DFT results

HfO2/SiO2 gate stack on Si(110), O atom (bonded to 2 Si at 1.62 to 1.63 Å with an angle of 132°; 2.6 Å from the defect's centre; 2.2 Å into the amorphous SiO2 from the SiO2/HfO2 interface nearest the channel's upper face) at an O vacancy (charge 0; 1.0 Å into the amorphous SiO2 from the SiO2/HfO2 interface nearest the channel's upper face) in a stack; r2SCAN ΔSCF on HSE06 geometries (remark: atoms' shifts narrowly missed their lab check; one small model of the interface); core-level O 1s binding-energy shift (relative to the same atom without the defect) -0.62 eV
4H-silicon carbide, Cl–Al defect pair (Cl_C–Al_Si), 4H structure, charge state -2, at the carbon site coordinated by 4 Si at 1.88 to 1.90 Å and the silicon site coordinated by 4 C at 1.88 to 1.89 Å; r2SCAN meta-GGA; Bader charge of C (mean over 3 atoms 2.4 Å from the defect's centre) -2.80 e; Bader charge of Si (one atom 2.7 Å from the defect's centre) 2.73 e; Bader charge of Si (mean over 2 atoms 3.1 Å from the defect's centre) 1.90 e; Bader charge of Si (mean over 3 atoms 3.2 Å from the defect's centre) 2.75 e; Bader charge of C (mean over 2 atoms 3.8 Å from the defect's centre) -2.81 e; Bader charge of Si (mean over 3 atoms 3.8 Å from the defect's centre) 2.73 e